Calculated properties

- beta-silicon nitride, vanadium replacing Si, spin state with total moment 2 μB for defect charge -1 and 3 μB for defect charge -2: HISS mass-weighted displacement ΔQ between the charge states (-1/-2) 1.12 amu^½ Å, largest displacement of an atom between the charge states (-1/-2) 0.12 Å
- alpha-quartz SiO2 (space group P3221), interstitial Au, net spin 1 μB at charge +2 and 0 μB at charge +1: HISS mass-weighted displacement ΔQ between the charge states (+2/+1) 3.26 amu^½ Å, largest displacement of an atom between the charge states (+2/+1) 0.31 Å